First-principles data

compound & case & theory & remark & A$_{iso}$(¹¹⁵In) [MHz] & ¹¹⁵In anisotropic HF coupling A$_{aniso}$ (A∥ = A$_{iso}$ + 2A_aniso) [MHz] \\
\hline
c-In$_2$O$_3$ & N incorporated on the O sublattice neighboring Ti incorporated on the In sublattice, charge +3, spin 1/2, on the In site with 6 O at a mean 2.19 Å, about C1 symmetry, nucleus: In with 5 O at 2.10 to 2.16 Å, 3.53 Å from the atom with the most spin & DD-PBE0 on HSE06 geometries & the isotropic part lacks core polarization & 4.88 & 2.32 \\